formula, system, method, remark, isotropic ⁷⁵As hyperfine coupling a [MHz], axial ⁷⁵As hyperfine coupling b (A∥ = a + 2b) [MHz]
cubic gallium arsenide, "complex formed by a selenium substitutional on arsenic and the gallium vacancy, charge -1, spin 1/2, about Cs symmetry, nucleus: As with 4 Ga at 2.45 to 2.47 Å, 4.16 Å from the atom with the most spin, mean of 2 alike", r2SCAN on HSE06 geometries, probably depends on the cell's size; the isotropic part lacks core polarization; in a test radical the isotropic part was over 25% off the all-electron value, 9.96, 9.10